Calculated properties

PBEsol ΔSCF on r²SCAN+rVV10 geometries predicts that a surface Zn atom (bonded to 3 O, and to O of the adsorbate; 1.4 Å below the adsorbate-free surface's top heavy atom; one of 2 alike) beside intact adsorbed Mo(CO)6 on hydroxylated wurtzite ZnO(0001) (5.6 bridging OH/nm²) (adsorbed at an areal density of 0.92/nm²) (remark: its lab check passed, but had no case like this; the slab has an unscreened polarization field; the slab's own field lowers the top's lines by roughly 0.2 eV against the substrate's; a bond of the surface opens) has a Zn 2p3/2 relative binding energy (substrate line set to zero) of 0.19 eV.